First-principles data

A neutral vacancy on the O sublattice (site 4 of 4) in MgO8Cl2 [P2_1/c] (supercell of 44 atoms) was studied in MS0, where its calculated max. energy gap near EF equals 5.888 eV and its calculated electronic gap between occupied and empty levels equals 5.888 eV.